Computed values

Task: estimate the r²SCAN result for Cs2K2Ge4Ta2O15 (C2).
Answer: magnetic moment per atom 0.00 μB/atom

Q: What does r²SCAN give for Tl3LuAlCl15 (C2221)?
A: The magnetic moment per atom is 0.00 μB/atom.

Q: What does r²SCAN give for Ta4FeSiB2 (I4/mcm)?
A: The magnetic moment per atom is 0.00 μB/atom.

Q: What does r2SCANh give for Ge2MoN4 (P-6m2)?
A: The magnetic moment per atom is 0.00 μB/atom.

Q: What does r2SCAN+rVV10 give for TaMoFeCoSi2 (Pmn21)?
A: The magnetic moment per atom is 0.00 μB/atom.

Q: What does r2SCAN+rVV10 give for natisite-type Li2TiGeO5?
A: The magnetic moment per atom is 0.00 μB/atom.

Task: estimate the r²SCAN result for Sc2GaAlTe6 (Pmn21).
Answer: magnetic moment per atom 0.00 μB/atom

Task: estimate the r2SCAN+rVV10 result for Ac2MgIr (Fm-3m).
Answer: magnetic moment per atom 0.00 μB/atom